Fe$_{2}$CoSi (I$\bar{4}$m2, #119) by r2SCAN -> volume 10.8 Å³ per atom
Ga$_{5}$N$_{3}$P$_{2}$ (R3m, #160) by PET-OMat-S (machine-learned potential) -> bulk modulus 107 GPa
ScInN2 (Pmn21) by PET-OMAD-S (machine-learned potential) -> bulk modulus 136 GPa
GdGa$_{3}$O$_{6}$ (R3, #146), -2.4% uniaxial deformation along [0001] by PBEsol -> mean transverse strain 0.546 %